* single Mo adatom on the W(110) surface whose outermost layer is one-quarter Ta: DFT (PBEsol) (remark: not checked against measurements; the added element's arrangement is assumed) hopping barrier along the easiest diffusion direction 1.375 eV
* a single Ru adatom on one layer of pseudomorphic Ni on Cu(111): r²SCAN+rVV10 (remark: not checked against measurements; the added element's arrangement is assumed) hopping barrier along the easiest diffusion direction 0.106 eV
* Au/Ru(0001) (single adatom, 1 ML H in fcc hollows): rev-vdW-DF2 (remark: the same calculation in r2SCAN+rVV10 missed its lab check on barriers) hopping barrier along the easiest diffusion direction 0.255 eV
* a single Ru adatom on Mo(110): RPBE (remark: the same calculation in r2SCAN+rVV10 missed its lab check on barriers) hopping barrier along the easiest diffusion direction 0.684 eV
* Ti/Ti(1 ML)/Ta(110) with the overlayer pseudomorphic, single adatom: DFT (PBEsol) (remark: not checked against measurements; functionals disagree on its spin; the added element's arrangement is assumed) hopping barrier along the easiest diffusion direction 0.126 eV
* Ag/Ir(111) (single adatom): DFT (PBEsol) (remark: the same calculation in r2SCAN+rVV10 missed its lab check on barriers) hopping barrier along the easiest diffusion direction 0.117 eV
* single Rh adatom on Rh(111) at an Cl coverage of 0.25 ML: r²SCAN+rVV10 (remark: not checked against measurements; the program warned about an electronic state; the slab's magnetism may be an artefact; the added element's arrangement is assumed) hopping barrier along the easiest diffusion direction 0.487 eV